Computed values

| Crystal | Symmetry | System | Method | Remark | Result |
|---|---|---|---|---|---|
| ordered Mg0.2Cd0.4Zn0.4S | Cm | - | HSE06 | - | energy of formation -1.0 eV per atom |
| RhSc4Zr(110) | C2/m | film thickness 12.6 Å | PBEsol | - | work function 3.0 eV |
| ZrScPd16 | C2/m | - | HSE06 | doubtful: it includes the strain energy of another functional's geometry | energy of formation -0.5 eV per atom |
| AuSbSnTe3 | P21/m | - | HISS | - | calculated band gap 0.7 eV |
| PbSn2S2Se | P21 | neutral Sn vacancy, 24-atom cell, from the pure elements | LDA | doubtful: the cell, or its vacuum, may be too small for this result | defect formation energy 1.2 eV |
| Ag7Cu2(10-11) | P-3m1 | film thickness 9.7 Å | r2SCAN | - | calculated band gap 0.0 eV |
| BaO3Ti | C2221 | Sc_Ti defect (site 2 of 2), on 1 of 6 sublattice sites | r²SCAN+D3(BJ) | - | net spin moment of the cell 1 μB; largest spin moment on one atom 0.465 μB |
| Au6CsFrSe4 | C2/m | - | PBEsol | doubtful | mean electron mass 0.32 electron masses |
| MnN2W | P63/mmc | Vac_N⁰ defect, 32-atom host supercell | r2SCAN | doubtful | net spin moment of the cell 37.68 μB |
| Pt5Si2Y2 | P4/mmm | Vac_Pt⁰ defect (next to 2 Si), 36-atom host supercell | PBEsol | - | density of states within about 0.4 eV of the Fermi level 0.377 states/eV per atom |
| LaMg5Sr4 | P4/mmm | - | PBEsol | - | elastic constant C33 32.67 GPa; elastic constant C44 23.66 GPa; Poisson's ratio (Hill average) 0.239; longitudinal speed of sound in a polycrystal 3.812 km/s; transverse speed of sound in a polycrystal 2.233 km/s; elastic Debye temperature 227.7 K |
| B4Mo2Zr | Immm | - | r2SCAN | - | density of states within about 0.2 eV of the Fermi level 0.344 states/eV per atom |